{"compound": "monoclinic P21/c ZrO2 co-doped with Ge (6.25%) and Sn (6.25%) on the cation sublattice", "system": "stress-free, one quasi-random Zr28Ge2Sn2O64 cell", "method": "LDA", "remark": "not checked against measurements", "relative energy (polar Pca2_1 phase = 0) [meV per formula unit]": -26.2}
{"compound": "tetragonal (P42/nmc) ZrO2 with Sc on 12.5% of the cation sites and W on 6.25% of the cation sites", "system": "stress-free, one quasi-random Zr26Sc4W2O64 cell", "method": "r²SCAN", "remark": "the same calculation in r2SCAN+rVV10 missed its lab check", "relative energy (polar Pca2_1 phase = 0) [meV per formula unit]": -1.6}
{"compound": "monoclinic (P21/c) HfO2 with N on 3.12% of the anion sites and H on 3.12% of the anion sites", "system": "stress-free, Hf32O60N2H2 cell", "method": "r²SCAN+rVV10", "remark": "not checked against measurements", "relative energy (polar Pca2_1 phase = 0) [meV per formula unit]": -61.3}
{"compound": "tetragonal (P42/nmc) HfO2 with Ca on 3.12% of the cation sites and Mo on 3.12% of the cation sites", "system": "stress-free, one quasi-random Hf30CaMoO64 cell", "method": "HSE06 on r²SCAN+rVV10 geometries", "remark": "the same calculation in r2SCAN+rVV10 missed its lab check", "relative energy (polar Pca2_1 phase = 0) [meV per formula unit]": 36.2}
{"compound": "tetragonal (P42/nmc) Hf0.5Zr0.5O2 with La on 12.5% of the cation sites and Mo on 6.25% of the cation sites", "system": "stress-free, one quasi-random Hf13Zr13La4Mo2O64 cell", "method": "r²SCAN+rVV10", "remark": "this method missed its lab check; the tetragonal cell is distorted, and is tetragonal only on average", "relative energy (polar Pca2_1 phase = 0) [meV per formula unit]": -22.0}
{"compound": "Si-doped tetragonal Hf0.75Zr0.25O2 (P42/nmc) with 6.25% of the cation sites substituted", "system": "stress-free, one quasi-random Hf23Zr7Si2O64 cell", "method": "HSE06 on r²SCAN+rVV10 geometries", "remark": "the same calculation in r2SCAN+rVV10 missed its lab check; the tetragonal cell is distorted, and is tetragonal only on average", "relative energy (polar Pca2_1 phase = 0) [meV per formula unit]": -19.4}
{"compound": "Sr/Mo-codoped ZrO2 in the antipolar Pbca phase, 6.25 cation% Sr and 6.25 cation% Mo", "system": "stress-free, one quasi-random Zr28Sr2Mo2O64 cell", "method": "PBEsol", "remark": "not checked against measurements", "relative energy (polar Pca2_1 phase = 0) [meV per formula unit]": -6.9}
{"compound": "clustered-dopant tetragonal (P42/nmc) HfO2 with La on 12.5% of cation sites and compensating vacancies on 3.12% of O sites, the dopants sitting on neighbouring sites", "system": "stress-free, Hf28La4O62 cell", "method": "r²SCAN", "remark": "the same calculation in r2SCAN+rVV10 missed its lab check; the polar phase is strongly distorted; the tetragonal cell is distorted, and is tetragonal only on average", "relative energy (polar Pca2_1 phase = 0) [meV per formula unit]": -13.7}